Simulation summary

At the PET-OMat-S (machine-learned potential) level, tetragonal PdV2 [P4/nmm] shows a V/N of 14.1 Å³ per atom.
At the r²SCAN level, Cs2LuScTe4 [R-3m] (2 + 2 superlattice) shows a conduction-band effective mass of 0.81 m_e.
According to r²SCAN, monoclinic ordered Hf0.5Zr0.5Nb2N [P21/m] (superlattice period 2 + 2) has a density of 9.116 g/cc, an average nearest-neighbour interatomic distance of 2.322 Å, a cell parameter a of 6.597 Å, a b of 3.295 Å, a c-axis length of 11.22 Å and a lattice angle β of the conventional cell of 90.03 deg.
According to HSE06, rhombohedral Cu2LaNi [R3m] has a calculated VBM–CBM gap of 0.00 eV.